DFT results

Calculations on LaAgSi2 in Cmcm with r2SCAN meta-GGA yield a heat of formation of -0.58 eV/atom. With r²SCAN+rVV10 shifted to the HSE06 gap, we obtain for HgBeTe2 in Pna21, No. 33 a static index of refraction (electronic only) of 2.96, an optical dielectric constant of 8.75, a n at 589 nm of 3.49, a long-wavelength refractive-index anisotropy of 0.123, a Δn at 589 nm of 0.238 and a threshold energy for direct absorption of 1 per micrometer of 2.04 eV.